First-principles data

- 4H-SiC, (Hᵢ + S_C) complex, 4H polytype, charge +1, on the C site with 4 Si at 1.89 Å, atom: S with 4 Si at 2.17 to 2.34 Å, part of the defect: r2SCAN ΔSCF (remark: such values missed their lab check, which had only other elements) ΔEB(S 2p) relative to S_C (q = +2) -0.82 eV, S 2p initial-state CLS vs. S_C (q = +2) -0.81 eV, final-state component of the S 2p CLS (vs. S_C with q = +2) -0.01 eV